Simulation summary

CaHgSn (No. 186) by r²SCAN+rVV10 => volume 25.8 Å³/atom